ilmenite SnCdO3, Re on the Cd site (Re_Cd), substituted fraction x = 1/8 / r2SCAN / total spin moment per cell 2.94 μB
AgCa2LiCl6 [R3, No. 146], neutral vacancy on the Ca sublattice (V_Ca) (site 2 of 2), 30-atom simulation cell / HSE06 (remark: doubtful) / total spin moment per cell 2 μB
gamma-TeO2, Co on the Te site (Co_Te), substituted fraction x = 1/8 / PBEsol+SOC / total spin moment per cell 4.989 μB / largest on-site spin moment 2.924 μB / magnitude of the largest atomic orbital magnetic moment 0.049 μB
AlGa2YN4 [Pmm2, No. 25], neutral vacancy on the Ga sublattice (V_Ga), 32-atom simulation cell / SOGGA / total spin moment per cell 3.001 μB / largest on-site spin moment 0.472 μB
Rb2KMnF6 [I4/m], neutral Rb vacancy, 30-atom cell / PBEsol / total spin moment per cell 11 μB / largest on-site spin moment 3.327 μB
4H(b)-TaSe2, Ni on the Ta site (Ni_Ta) (site 2 of 2), substituted fraction x = 1/12 / PBEsol (remark: doubtful) / total spin moment per cell 0.000 μB
Ca2SiS4 [Ama2], neutral Si-on-S antisite (5-fold site), 28-atom cell / TASK / total spin moment per cell 2 μB / largest on-site spin moment 0.520 μB
Cu2GaAlS4 [I-42m], Cl substituting for S, 1 in 16 / r2SCAN (remark: doubtful) / total spin moment per cell 0.111 μB / largest on-site spin moment 0.032 μB
TiBr2 [C2/m], neutral Ti interstitial, 36-atom cell / rVV10 / total spin moment per cell 2 μB / largest on-site spin moment 1.528 μB
β-Si3N4, Ir on the Si site (Ir_Si), substituted fraction x = 1/18 / MS-B86bl / total spin moment per cell 0.999 μB / largest on-site spin moment 0.549 μB
wurtzite GaAs, Hf on the Ga site (Hf_Ga), Hf doping level: 6.25% / LDA (remark: doubtful) / total spin moment per cell 0.358 μB / largest on-site spin moment 0.158 μB
CrK2OF5 [C2/c, No. 15], neutral interstitial He (He_i), 36-atom simulation cell / PBEsol / total spin moment per cell 4 μB / largest on-site spin moment 0.836 μB
ZnCrSF5 [P1, No. 1], neutral vacancy on the F sublattice (V_F) (site 8 of 10), 32-atom simulation cell / r²SCAN+rVV10 / total spin moment per cell 13 μB / largest on-site spin moment 2.568 μB
In7ScN8 [C2/m, No. 12], C on the N site (C_N) (site 1 of 4), substituted fraction x = 1/16 / PBEsol (remark: doubtful) / total spin moment per cell 0.225 μB / largest on-site spin moment 0.065 μB
Cd6Se5Te [Pm, No. 6], P on the Se site (P_Se) (site 3 of 5), substituted fraction x = 1/10 / r2SCAN (remark: doubtful) / total spin moment per cell 0.500 μB / largest on-site spin moment 0.107 μB
W2ZrO8 [Pmn2_1, No. 31], neutral W-on-Zr antisite (W_Zr), 44-atom simulation cell / PBEsol / total spin moment per cell 2 μB / largest on-site spin moment 0.716 μB